DFT results

Q: What does r2SCAN meta-GGA give for interstitial O in amorphous In-Ga oxide (In:Ga = 1:5) (at a site where it rests at charge 0 as a peroxide ion, with O bonded to Ga at 1.93 Å, Ga at 2.01 Å, and O bonded to Ga at 1.94 Å, Ga at 2.18 Å, Fermi level at the conduction band minimum, against ½O2) (remark: a learned potential made the glass; not checked against measurements, and a related check on crystals missed; one site in one model)?
A: The formation energy in charge state 0 is 0.91 eV and the formation energy in charge state -2 is -1.59 eV.

Q: What does HSE06 hybrid DFT give for an N DB with three Ga back bonds near the Si<sub>3</sub>N<sub>4</sub>/GaN interfaces on the polar faces (0.8 Å into the GaN from interface 2, the N face, (000-1), of GaN against Si3N4, total charge 0, reaction: N-H + H′2 → N-H′ + HH′) (remark: one path at one site in one model; an end point may not be fully relaxed; the path dips below its start; not checked against measurements)?
A: The ΔE = E<sub>final</sub> − E<sub>initial</sub> is 0.00 eV.

Task: estimate the r2SCAN-D4//ωB97X-D3(BJ) result for the gas-phase dissociative electron attachment e⁻ + SnO(OH) → SnO⁻ + OH (remark: not checked against measurements).
Answer: reaction threshold energy from thermochemistry at 0 K 1.23 eV

Q: What does optB88-vdW//r2SCAN+rVV10 give for the reaction O-H* + Mo(cht)(CO)3 → O-Mo(CO)3(cht·H)* (Mo(cht)(CO)3 = tricarbonyl(cycloheptatriene)molybdenum) at a full inhibitor layer of butylphosphonic acid (bound by BuPO3H2 + OH* → PC4H10O3* + H2O; 3.4 per nm²) on amorphous SiO2 with 4.1 OH per nm² (1.45 nm² cell) (remark: not checked against measurements; an unconfirmed saddle; one patch of a glass that a learned potential made; the slab has a lower form)?
A: The transition-state energy referenced to the reactants at infinite separation is 1.81 eV, the energy barrier with respect to the adsorbed state is 2.79 eV and the change in transition-state energy due to the inhibitor (inhibited − uninhibited, most favorable site on each) is 2.07 eV.

Q: What does HSE06 hybrid DFT give for regular network O atom close to the interface of amorphous Al<sub>2</sub>O<sub>3</sub> on amorphous InGaZnO<sub>4</sub> (2.0 Å into the amorphous Al2O3 from interface 1, total charge +1, reaction: O-H → H on another O, sought towards the channel's middle) (remark: one path at one site in one model; not checked against measurements)?
A: The ΔE‡ (forward) is 0.11 eV, the activation energy for the reverse reaction, E<sub>a</sub>,r is 0.40 eV and the ΔE = E<sub>final</sub> − E<sub>initial</sub> is -0.29 eV.

Task: estimate the r2SCAN+rVV10//rev-vdW-DF2 result for the elementary step Ru(CH<sub>2</sub>C(CH)CH<sub>2</sub>)(CO)<sub>3</sub>* → Ru(CO)<sub>3</sub>* + CH<sub>2</sub>C(CH)CH<sub>2</sub>* over the Ru(10-15) slab (remark: this method puts whole depositions too far uphill).
Answer: reaction energy with each species adsorbed separately -0.61 eV

Q: What does scalar-relativistic r2SCAN give for the isolated neutral B–P diatomic system (for the lowest-energy unrestricted determinant found)?
A: The net number of unpaired spins at a separation of 0.35 Å is 0.00, the net number of unpaired spins at a separation of 0.4 Å is 0.00, the net number of unpaired spins at a separation of 0.45 Å is 0.00, the net number of unpaired spins at a separation of 0.5 Å is 0.00, the net number of unpaired spins at a separation of 0.6 Å is 0.00 and the net number of unpaired spins at a separation of 0.7 Å is 0.00.

Task: estimate the RPBE ΔSCF on r2SCAN+rVV10 geometries result for a C atom (bonded to 3 H and O; one of 2 alike) of gaseous dimethoxydimethylsilane (SiMe2(OMe)2) (molecule in vacuo).
Answer: C 1s XPS binding energy on the vacuum scale with single-line experimental calibration 292.05 eV and ΔBE(C 1s) vs. gas-phase CH<sub>4</sub> (reference C bonded to 4 H) 1.20 eV

Q: What does r2SCAN-D4//ωB97X-D3(BJ) give for the ionizing electron–Pt(CO)<sub>2</sub>(PH<sub>3</sub>) collision producing Pt(CO)<sub>2</sub> + PH<sub>3</sub>⁺ + 2e in the gas phase (remark: not checked against measurements)?
A: The reaction threshold energy from thermochemistry at 0 K is 10.71 eV.

Task: estimate the HSE06 hybrid DFT result for N substituting for O (N<sub>O</sub>) in rutile GeO<sub>2</sub> (P4<sub>2</sub>/mnm) (charge +2, spin 1/2, about C1 symmetry, nucleus: Ge with 6 O at 1.81 to 1.98 Å, 2.72 Å from the atom with the most spin) (remark: this charge is never the stable one).
Answer: nuclear quadrupole coupling constant C<sub>Q</sub> of ⁷³Ge 14.3 MHz, η 0.41, local spin population from Voronoi analysis 0.010 electrons, s-orbital spin population in the atom's PAW sphere 0.004 electrons, p contribution to the site's PAW-sphere spin magnetisation 0.006 electrons and d-orbital spin population in the atom's PAW sphere 0.003 electrons

Task: estimate the DFT (PBEsol) result for cluster of 5 Mo atoms on Cu(100) (most stable structure located, not reacted with the substrate) (remark: the same calculation in r2SCAN+rVV10 missed its lab check; rests on an intact structure that is metastable against reacting with the surface).
Answer: island binding energy per atom with respect to well-separated adatoms (> 0 if bound) 2.15 eV, dissociation energy for loss of one atom as an isolated adatom 1.87 eV, energy per metal atom referenced to the bulk phase of the metal 1.81 eV, E<sub>b</sub> = (E<sub>slab</sub> + n E<sub>atom</sub> − E<sub>cluster</sub>/slab)/n 5.31 eV and splitting energy into 3-atom + 2-atom adsorbed clusters 1.73 eV

Q: What does optB88-vdW//rev-vdW-DF2 give for SiH<sub>4</sub>* + Br* → SiH<sub>3</sub>* + HBr* on the Si-terminated TiSi(210) surface (b < c < a) (remark: not checked against measurements)?
A: The reaction energy with each species adsorbed separately is 1.29 eV.